Simulation summary

## alpha-quartz germanium dioxide [P3₁21], F_O, charge 0, spin 1/2, about C1 symmetry, nucleus: Ge with 3 O at 1.77 to 1.78 Å, with the most spin
PBEsol on HSE06 geometries results
remark: this charge is never the stable one; the isotropic part lacks core polarization
a_iso(⁷³Ge): -655 MHz
uniaxial part (A∥ − A_iso)/2 of the Ge-73 hyperfine tensor: -15.1 MHz

## zinc-blende SiGe [F4̄3m], Hᵢ–C_Si center, an ordered alloy, charge 0, spin 1/2, about C3v symmetry, nucleus: Ge with 1 H at 2.16 Å and 3 Si at 2.35 Å, with the most spin
DD-PBE0 on HSE06 geometries results
remark: the isotropic part lacks core polarization
a_iso(⁷³Ge): -30.9 MHz
uniaxial part (A∥ − A_iso)/2 of the Ge-73 hyperfine tensor: -24.5 MHz

## Ge (germanium), V_Ge–V_Ge center, at the measured lattice, charge -2, spin 1, about C2h symmetry, nucleus: Ge with 3 Ge at 2.49 to 2.51 Å, 3.35 Å from the atom with the most spin, mean of 2 alike
r2SCAN on HSE06 geometries results
remark: the ground state is unsure; probably depends on the cell's size; the isotropic part lacks core polarization
a_iso(⁷³Ge): -54.5 MHz
uniaxial part (A∥ − A_iso)/2 of the Ge-73 hyperfine tensor: -1.64 MHz